Computed values

VMnCo4Ge2 in P4/mmm / PBEsol / average current spin polarisation with electron–phonon scattering alone: 100 % / maximum spin polarization of the phonon-limited current over all directions: 100 % / unsigned mean current spin polarisation with phonon scattering alone: 100 % / smallest principal value of the phonon-limited resistivity tensor at 300 K: 70.55 μΩ·cm
Ni8Pt in I4/mmm / PBEsol / average current spin polarisation with electron–phonon scattering alone: 79 % / maximum spin polarization of the phonon-limited current over all directions: 80 % / unsigned mean current spin polarisation with phonon scattering alone: 79 % / smallest principal value of the phonon-limited resistivity tensor at 300 K: 2.51 μΩ·cm
Gd2Fe3Ni7 in C2/m / PBEsol / average current spin polarisation with electron–phonon scattering alone: -81 % / maximum spin polarization of the phonon-limited current over all directions: 86 % / unsigned mean current spin polarisation with phonon scattering alone: 81 % / smallest principal value of the phonon-limited resistivity tensor at 300 K: 17.09 μΩ·cm
Zr3MnFe8 in R3m / PBEsol / average current spin polarisation with electron–phonon scattering alone: 2 % / maximum spin polarization of the phonon-limited current over all directions: 20 % / unsigned mean current spin polarisation with phonon scattering alone: 2 % / smallest principal value of the phonon-limited resistivity tensor at 300 K: 28.85 μΩ·cm
Co4Pt5 in I4/mmm / PBEsol / average current spin polarisation with electron–phonon scattering alone: 81 % / maximum spin polarization of the phonon-limited current over all directions: 81 % / unsigned mean current spin polarisation with phonon scattering alone: 81 % / smallest principal value of the phonon-limited resistivity tensor at 300 K: 6.47 μΩ·cm
CoNi2 in Cmcm / PBEsol / average current spin polarisation with electron–phonon scattering alone: 92 % / maximum spin polarization of the phonon-limited current over all directions: 96 % / unsigned mean current spin polarisation with phonon scattering alone: 92 % / smallest principal value of the phonon-limited resistivity tensor at 300 K: 2.15 μΩ·cm
Cu3Au-type MnPt3 / PBEsol / average current spin polarisation with electron–phonon scattering alone: 50 % / maximum spin polarization of the phonon-limited current over all directions: 50 % / unsigned mean current spin polarisation with phonon scattering alone: 50 % / smallest principal value of the phonon-limited resistivity tensor at 300 K: 7.65 μΩ·cm
Sc2Fe3Ga4 in Fmmm / PBEsol / average current spin polarisation with electron–phonon scattering alone: 47 % / maximum spin polarization of the phonon-limited current over all directions: 70 % / unsigned mean current spin polarisation with phonon scattering alone: 47 % / smallest principal value of the phonon-limited resistivity tensor at 300 K: 28.19 μΩ·cm
FeNi2 in P4/mmm / PBEsol / average current spin polarisation with electron–phonon scattering alone: 92 % / maximum spin polarization of the phonon-limited current over all directions: 94 % / unsigned mean current spin polarisation with phonon scattering alone: 92 % / smallest principal value of the phonon-limited resistivity tensor at 300 K: 2.43 μΩ·cm